Simulation summary

According to r2SCAN on r2SCAN+rVV10 geometries, the reaction Si-CH3 + H2 → Si-H + CH4 of one molecule with one Si-CH3 bond in hydrogenated amorphous SiC with 42 atomic percent hydrogen (simulated as Si40C44H60) (lowest value found among bonds of this type) (remark: the same calculation in r2SCAN+rVV10 missed its lab check on reaction energies; the glass is a bond-switching model) has a reaction energy (from the free gas and the empty glass, with the by-product removed to the gas, negative if favourable) of -0.69 eV.
At the r2SCAN+rVV10 level, the reaction P (adatom) + Si (top layer) → P (top layer) + Si (adatom) (an adatom's exchange into the top layer) on unpassivated, adsorbate-free Si(001) surface, 2×1 (in-plane supercell area 2.36 nm²) (remark: not checked against measurements; a bare dimer is flat rather than buckled in some state) shows a reaction energy (to the product, at the best site found) of -0.36 eV.
At the optB88-vdW//rev-vdW-DF2 level, the splitting of SiHN(CH3)2* into N(CH3)2* and SiH* on the Mo3Si(110) surface with silicon as the outermost layer (remark: not checked against measurements) shows a reaction energy (each species adsorbed separately) of 0.22 eV.
At the rev-vdW-DF2//r2SCAN+rVV10 level, the etch step *Mo + *Br → MoBr(g) (the Mo is an adatom, and takes Br from the terrace) on Mo(110) with 0.9 Br per nm² on its terrace (1.12 nm² cell) (remark: not checked against measurements; the open-shell product is less sure) shows a reaction energy (to the separated products) of 6.22 eV and a desorption energy of the gaseous product of 5.77 eV.